Calculated properties

Crystal, Space group, System, Theory, Result
Ca17CuMo5ReO36, P1, no spin, r²SCAN, formation energy -2.83 eV per atom
tetragonal Ni5TiTe2, I4/mmm, "(0 0 1) facet, slab: large", r²SCAN, adsorption energy of H by r2SCAN 0.18 eV; adsorption energy of CO by r2SCAN -0.04 eV; adsorption energy of H less that of CO by r2SCAN 0.22 eV